Computed values

compound & space group & case & theory & result \\
\hline
CuAu-I ordered InGaAs2 & P-4m2 & In on Ga's site, in the growth that favours it most & r2SCAN+rVV10 with HSE06 band edges & formation energy ΔEf with the Fermi level at the center of the bandgap -0.05 eV \\
(0001)-oriented BaNb10SiO19 surface & P63 & outermost layer half a layer of Ba, subsurface 3 O, from the bulk band edges & r2SCAN meta-GGA & electron affinity (EA) 4.12 eV \\